DFT results

DFT-r2SCAN gives Zn at the Σ9 symmetric tilt grain boundary with [1-10] tilt axis and (114) habit plane in fcc Cu (most compressed Cu substitutional site, solute coverage 1/1.08 nm⁻²) (remark: this method missed its lab check) a ΔE_seg (bulk Cu substitutional reference, negative = exothermic segregation) of 0.01 eV.